1. Na2LiAuSe2 (space group Ibam): r2SCAN calculated direct gap Eg,dir with spin-orbit coupling included 2.86 eV
2. sodium tetrachlorobismuthate (space group C2/c): r2SCAN+rVV10 calculated direct gap Eg,dir with spin-orbit coupling included 3.20 eV
3. CsTlMgBr4 (space group P2_1/m): r2SCAN+rVV10 calculated direct gap Eg,dir with spin-orbit coupling included 3.61 eV
4. C19H30I2N5Rh (space group P1): r2SCAN+rVV10 calculated direct gap Eg,dir with spin-orbit coupling included 3.31 eV